Computed values

Formula  Symmetry  Case  Theory  Remark  Result
alpha-Al2O3  R-3c, rhombohedral  carbon substitutional on aluminum adjacent to a hafnium substitutional on aluminum, charge +1, spin 1/2, about C3 symmetry, nucleus: O with 4 Al at 1.84 to 2.00 Å, 3.86 Å from the atom with the most spin, mean of 3 alike  PBEsol on HSE06 geometries  this charge is never the stable one  a_iso(¹⁷O) -7.98 MHz; ¹⁷O anisotropic HFCC A_aniso (A∥ = A_iso + 2A_aniso) -0.88 MHz; e²qQ/h for ¹⁷O 2.49 MHz; Voronoi spin population of the atom 0.006 electrons
monoclinic HfO2  P21/c  Sn on Hf's site next to W on Hf's site, charge -2, spin 1, about C1 symmetry, nucleus: O with 3 Hf at 2.08 to 2.35 Å and 1 W at 2.21 Å, 2.21 Å from the atom with the most spin  HSE06  -  a_iso(¹⁷O) -0.46 MHz; ¹⁷O anisotropic HFCC A_aniso (A∥ = A_iso + 2A_aniso) -2.26 MHz; e²qQ/h for ¹⁷O -1.84 MHz; η_EFG 0.65; Voronoi spin population of the atom 0.045 electrons; p-projected spin magnetization within the atom's PAW sphere 0.007 electrons
rutile TiO2  -  cobalt substitutional on titanium, charge +1, spin 1, about C1 symmetry, nucleus: O with 3 Ti at 1.90 to 2.02 Å, 2.83 Å from the atom with the most spin  HSE06  this charge is never the stable one  a_iso(¹⁷O) -1.70 MHz; ¹⁷O anisotropic HFCC A_aniso (A∥ = A_iso + 2A_aniso) -1.75 MHz; Voronoi spin population of the atom 0.018 electrons; site-projected net spin of s character (PAW sphere) 0.001 electrons; p-projected spin magnetization within the atom's PAW sphere 0.016 electrons
m-ZrO2  -  magnesium substitutional on zirconium adjacent to a tantalum substitutional on zirconium, charge -2, spin 1/2, about C1 symmetry, nucleus: O with 1 Zr at 1.98 Å, 1 Ta at 2.00 Å and 1 Mg at 2.16 Å, 2.0 Å from the atom with the most spin  PBEsol on HSE06 geometries  -  a_iso(¹⁷O) 4.73 MHz; ¹⁷O anisotropic HFCC A_aniso (A∥ = A_iso + 2A_aniso) -1.72 MHz; e²qQ/h for ¹⁷O -1.38 MHz; Voronoi spin population of the atom 0.030 electrons
cubic Y2O3  -  hafnium substitutional on yttrium adjacent to a nitrogen substitutional on oxygen, charge +1, spin 1/2, on the Y site with 6 O at a mean 2.28 Å, about C1 symmetry, nucleus: O with 1 Hf at 2.17 Å and 3 Y at 2.30 to 2.33 Å, 2.77 Å from the atom with the most spin  DD-PBE0 on HSE06 geometries  -  a_iso(¹⁷O) -9.94 MHz; ¹⁷O anisotropic HFCC A_aniso (A∥ = A_iso + 2A_aniso) -6.45 MHz; e²qQ/h for ¹⁷O 1.25 MHz; Voronoi spin population of the atom 0.037 electrons
MgO  -  iron substitutional on magnesium, charge +2, spin 2, about D4h symmetry, nucleus: O with 1 Fe at 1.90 Å and 5 Mg at 2.14 to 2.39 Å, 1.9 Å from the atom with the most spin, mean of 4 alike  DD-PBE0 on HSE06 geometries  -  a_iso(¹⁷O) -5.37 MHz; ¹⁷O anisotropic HFCC A_aniso (A∥ = A_iso + 2A_aniso) 3.31 MHz; e²qQ/h for ¹⁷O -5.59 MHz; Voronoi spin population of the atom -0.010 electrons
HfZrO4  Pc  W on Hf's site next to a vacancy of O, polar orthorhombic phase, Hf and Zr in alternate (001) planes, charge +3, spin 1/2, on the O site with 2 Hf and 2 Zr at a mean 2.19 Å, about C1 symmetry, nucleus: O with 1 W at 1.81 Å, 1 Hf at 2.38 Å and 1 Zr at 2.40 Å, 1.81 Å from the atom with the most spin  r2SCAN on HSE06 geometries  in a test radical the isotropic part was over 25% off the all-electron value  a_iso(¹⁷O) 3.09 MHz; ¹⁷O anisotropic HFCC A_aniso (A∥ = A_iso + 2A_aniso) -1.99 MHz
zircon-type HfSiO4  -  phosphorus substitutional on silicon adjacent to a titanium substitutional on hafnium, charge -1, spin 1, about Cs symmetry, nucleus: O with 1 Si at 1.60 Å, 1 Hf at 2.16 Å and 1 Ti at 2.19 Å, 2.19 Å from the atom with the most spin, mean of 2 alike  DD-PBE0 on HSE06 geometries  -  a_iso(¹⁷O) 2.23 MHz; ¹⁷O anisotropic HFCC A_aniso (A∥ = A_iso + 2A_aniso) 0.48 MHz; e²qQ/h for ¹⁷O -2.80 MHz; Voronoi spin population of the atom 0.024 electrons
low quartz (SiO2)  -  hafnium substitutional on silicon adjacent to the copper interstitial, charge +2, spin 1/2, about C1 symmetry, nucleus: O with 2 Si at 1.68 Å and 1 Cu at 1.92 Å, 1.92 Å from the atom with the most spin  DD-PBE0 on HSE06 geometries  -  a_iso(¹⁷O) -29.8 MHz; ¹⁷O anisotropic HFCC A_aniso (A∥ = A_iso + 2A_aniso) -7.27 MHz; e²qQ/h for ¹⁷O 5.17 MHz; Voronoi spin population of the atom 0.034 electrons
monoclinic Ga2O3  -  calcium substitutional on gallium adjacent to a zinc substitutional on gallium, charge -1, spin 1/2, on the Ga site with 4 O at a mean 1.84 Å and the Ga site with 6 O at a mean 2.00 Å, about C1 symmetry, nucleus: O with 3 Ga at 1.86 to 1.98 Å, 2.98 Å from the atom with the most spin  r2SCAN on HSE06 geometries  in a test radical the isotropic part was over 25% off the all-electron value  a_iso(¹⁷O) -3.49 MHz; ¹⁷O anisotropic HFCC A_aniso (A∥ = A_iso + 2A_aniso) -5.58 MHz
rutile GeO2  P4_2/mnm, tetragonal  nitrogen substitutional on oxygen adjacent to a silicon substitutional on germanium, charge 0, spin 1/2, about C2v symmetry, nucleus: O with 3 Ge at 1.87 to 1.92 Å, 2.72 Å from the atom with the most spin, mean of 4 alike  r2SCAN on HSE06 geometries  in a test radical the isotropic part was over 25% off the all-electron value  a_iso(¹⁷O) -6.47 MHz; ¹⁷O anisotropic HFCC A_aniso (A∥ = A_iso + 2A_aniso) -3.43 MHz
bixbyite In2O3  Ia-3, cubic  magnesium substitutional on indium adjacent to a magnesium substitutional on indium, charge -1, spin 1/2, on the In site with 6 O at a mean 2.18 Å and the In site with 6 O at a mean 2.19 Å, about C1 symmetry, nucleus: O with 2 Mg at 2.10 to 2.26 Å and 1 In at 2.27 Å, with the most spin  r2SCAN on HSE06 geometries  this charge is never the stable one; in a test radical the isotropic part was over 25% off the all-electron value  a_iso(¹⁷O) -89.8 MHz; ¹⁷O anisotropic HFCC A_aniso (A∥ = A_iso + 2A_aniso) -109 MHz